Computed values

Q: What does DFT (r2SCAN) give for MgCrPd14 in P4/mmm?
A: The states at the Fermi level is 1.30 per eV per atom.